* Cu3Y2LaO6 (C2/m, No. 12): PBEsol+U (remark: doubtful: it includes the strain energy of another functional's geometry) energy of mixing from YCuO2 and LaCuO2 in the R-3m structure 10.25 meV/atom